Computed values

hybrid DFT (HSE06) run on Lu2Ga2P2SbAs (P2, monoclinic) (remark: without LO-TO splitting) finished: ω_max(Γ) = 360 cm-1